Computed values

WC gives samarium(II) sulfide (SmS) (Fm3̄m) (uniaxial [110] strain of -2%) a density of states within about 0.2 eV of the Fermi level of 3.866 states/eV per atom, a mean Fermi velocity of 0.546 10⁵ m/s, a spin polarisation near the Fermi level of 95.44 % and a largest spin moment on one atom of 5.623 μB. PET-OMat-S (machine-learned potential) gives Ba2PVO6 (P4/mmm) a lowest optical phonon at the zone centre (negative if imaginary) of -590.0 cm⁻¹. DFT-r2SCAN predicts that La2LuAlO6 (C2/m) (-3.6% uniaxial strain along [010], other dimensions held) has a mean distance to the nearest neighbour of 2.016 Å, a shortest distance from O to its first shell of neighbours of 1.870 Å and a longest distance from O to its first shell of neighbours of 2.374 Å. PW91 predicts that F₄MgPd (Cmmm) ((010) plane strained biaxially by +1%) has a density of states within about 0.2 eV of the Fermi level of 0.828 states/eV per atom, an energy relative to the unstrained cell of 1.782 meV/atom and a mean in-plane stress, positive in tension of 1.919 GPa.